PtPb2 (space group Fm-3m, #225) / r2SCAN meta-GGA / rigidity modulus 16 GPa / elastic modulus 45 GPa
NaAlTi3O8 (space group Cm, #8) / r2SCAN meta-GGA / rigidity modulus 87 GPa / elastic modulus 227 GPa
Ag2HgGeS4 (space group Pna21) / r2SCAN meta-GGA / rigidity modulus 15 GPa / elastic modulus 42 GPa
Ir3S8 (space group R-3, #148) / r2SCAN meta-GGA / rigidity modulus 89 GPa / elastic modulus 216 GPa